DFT results

When tetragonal BeAg2I4 (beryllium silver iodide) in I-42m is calculated with DFT-PBEsol, the static k value is 6.4.
When Re2Al in I4/mmm is calculated with DFT-r2SCAN (remark: without LO-TO splitting), the highest-frequency Γ mode without LO–TO splitting is 351 cm⁻¹.